1. Cs2AsPS6 [Imm2]: AM05 (remark: doubtful: it includes the strain energy of another functional's geometry) energy of formation -0.58 eV/atom
2. NiGe₂ [Fm3̄m, #225]: PBEsol energy of formation -0.24 eV/atom
3. BaCu₂GeSe₄ [P3₁21, #152]: HSE06 (remark: doubtful: it includes the strain energy of another functional's geometry) energy of formation -0.89 eV/atom
4. BaSrTe2 [R3m]: r²SCAN+D4 energy of formation -2.01 eV/atom
5. TiWO₄ [Pnc2, #30]: PBEsol energy of formation -2.48 eV/atom
6. RhCu₆Ag₂ [Imm2, #44]: PBEsol energy of formation 0.10 eV/atom
7. Hf₂Zr₂C₃ [P1̄, #2]: PBEsol (remark: doubtful: it relaxed to a cell whose proportions differ from the given one's by over 8%) energy of formation -0.89 eV/atom
8. Au₈In₂Ge [Immm, #71]: PET-MAD-S 1.6 (machine-learned potential) energy of formation -0.03 eV/atom
9. TaV3Pt4 [Fmm2]: r²SCAN+D3(BJ) energy of formation -0.62 eV/atom
10. Ti₂PdN [P6₃/mmc, #194]: r²SCAN energy of formation -1.25 eV/atom
11. Pd2AgSn8 [C2/m]: TM (remark: doubtful: it includes the strain energy of another functional's geometry) energy of formation -0.20 eV/atom
12. Pb₂MgN₆Ge₆O₆ [R3̄, #148]: MACE-MPA-0 (machine-learned potential) energy of formation -0.75 eV/atom
13. In₄Sn₄Bi₃Sb [P4̄3m, #215]: r²SCAN+D3(BJ) (remark: doubtful: it includes the strain energy of another functional's geometry) energy of formation 0.16 eV/atom
14. Nb₂Mo₈CuPtAl₄ [Cm, #8]: PBEsol energy of formation -0.16 eV/atom
15. Os5Ru4As6 [R3]: r²SCAN+SOC (remark: doubtful: it includes the strain energy of another functional's geometry) energy of formation 0.22 eV/atom
16. NbMo₃ [Fm3̄m, #225]: LDA (remark: doubtful: it includes the strain energy of another functional's geometry) energy of formation -0.08 eV/atom
17. Zr₃MoW [Cmcm, #63]: HSE06 (remark: doubtful: it includes the strain energy of another functional's geometry) energy of formation 0.20 eV/atom
18. InAl₃PAs₃ [R3m, #160]: PET-OMAD-S (machine-learned potential) energy of formation -0.38 eV/atom
19. MgZnSiGeO₆ [Cm, #8]: LDA energy of formation -2.43 eV/atom
20. MgRuGa [Amm2, #38]: HSE06 (remark: doubtful: it includes the strain energy of another functional's geometry) energy of formation -0.33 eV/atom
21. BaMnRuP₂ [I4̄m2, #119]: SevenNet-l3i5 (machine-learned potential) energy of formation -0.81 eV/atom
22. Fe₂CoPt₃ [P4/mmm, #123]: PBEsol energy of formation -0.16 eV/atom
23. Rb₂Ga₂As₂O [C2/m, #12]: r²SCAN energy of formation -1.00 eV/atom
24. Hf₃ZrSeTe₇ [Cm, #8]: OFR2 (remark: doubtful: it includes the strain energy of another functional's geometry) energy of formation -0.99 eV/atom
25. La₃Rh₂NiSn₃ [P6̄2m, #189]: HSE06 (remark: doubtful: it includes the strain energy of another functional's geometry) energy of formation -0.95 eV/atom
26. ordered AlP₀.₈Sb₀.₂ [I4̄, #82]: r²SCAN+rVV10 (remark: doubtful: it includes the strain energy of another functional's geometry) energy of formation -0.60 eV/atom
27. MnFe [P-6m2]: r²SCAN energy of formation 0.54 eV/atom
28. CdHg₄SeS₃Te [C222, #21]: PET-OMat-S (machine-learned potential) energy of formation -0.22 eV/atom
29. LaWB4 [Cmmm]: PBEsol energy of formation -0.49 eV/atom
30. Rb₂CuAgHfTe₄ [C222, #21]: SCAN (remark: doubtful: it includes the strain energy of another functional's geometry) energy of formation -0.83 eV/atom
31. ScAsO₄ [Cmcm, #63]: PBEsol energy of formation -2.29 eV/atom
32. V₂TiO₅ [Cmcm, #63]: r²SCAN+D3(BJ)-ATM (remark: doubtful: it includes the strain energy of another functional's geometry) energy of formation -2.89 eV/atom